Al3TiNiCoRh2 (Amm2) | PBEsol | mean bond length at the Ti site for 8-fold coordination: 2.554 Å